| crystal | space group | functional | remark | net magnetization [Bohr magnetons per atom] |
|---|---|---|---|---|
| BiOS | Cmce | r2SCAN+rVV10 | - | 0.00 |
| orthorhombic WOI2 | Pmmn, orthorhombic | r2SCAN+rVV10 | - | 0.00 |
| orthorhombic TaNi2Te2 | Pnma, orthorhombic | r2SCAN+rVV10 | - | 0.00 |
| tetragonal Ta10Ir4Cu | P42/mnm, tetragonal | r²SCAN | - | 0.00 |
| triclinic Al2Ti2O7 | P1, triclinic | r²SCAN | - | 0.00 |
| hexagonal Li3Sr2CaBi3 | P63/mcm, hexagonal | r2SCAN+rVV10 | - | 0.00 |
| monoclinic Hf5TiC5 | C2/m, monoclinic | r²SCAN | - | 0.00 |
| trigonal Ba4La2HfTi5H6O12 | P-3m1, trigonal | r²SCAN | - | 0.00 |
| cubic Mn22AgB6 | Fm-3m, cubic | r²SCAN | - | 0.22 |
| monoclinic Cr2MnAs2 | C2/m, monoclinic | r2SCAN+rVV10 | - | 0.00 |
| monoclinic K3Mn5Al2Ge2O18 | C2/m, monoclinic | r2SCAN+rVV10 | the magnetic order is undecided | 0.13 |
| trigonal La4Ti5TcO18 | P-3, trigonal | HSE06 | - | 0.00 |
| orthorhombic Mn3B2 | Cmmm, orthorhombic | r²SCAN | - | 0.00 |
| triclinic BiCu4O4 | P1, triclinic | r2SCAN+rVV10 | - | 0.00 |
| monoclinic Gd2NbO5 | P21/c, monoclinic | r²SCAN | - | 0.00 |
| AgMn2AlTe4 | I-42m | r2SCAN+rVV10 | - | 0.00 |
| rhombohedral Li8PtS6 | R-3, rhombohedral | r²SCAN | - | 0.00 |
| orthorhombic VAsO4 | Pnma, orthorhombic | r2SCAN+U | - | 0.00 |
| orthorhombic HfGe4Bi5 | Pmm2, orthorhombic | r2SCAN+rVV10 | - | 0.00 |
| trigonal Gd3Ni2Pb | P-3m1, trigonal | r²SCAN | the magnetic order is undecided | 3.62 |
| CuRu2O6 | Pbcn | r2SCAN+U | - | 0.00 |
| orthorhombic PtTiSF6 | Pmmn, orthorhombic | r2SCAN+U+rVV10 | the magnetic order is undecided | 0.09 |
| cubic Pa3Si | Pm-3n, cubic | r²SCAN | the magnetic order is undecided | 0.96 |
| trigonal Ca4AuSb3 | P-31m, trigonal | r²SCAN | - | 0.00 |